DFT results

Within B3LYP-D4/C-PCM with 12 explicit outer waters, aqueous [Co(C2H4O7P2)(H2O)4]²⁻ (octahedral, quartet, ligand bound by 2 phosphoryl O, protonated at alcohol O; ligand, in any protonation state: 1-hydroxyethane-1,1-diphosphonate) is found to have a mean bond length from Co to the ligand's phosphoryl O of 2.063 Å, a mean bond length from Co to water of 2.178 Å, a number of hydrogen bonds donated to the outer waters of 4 and a number of hydrogen bonds accepted from the outer waters of 14.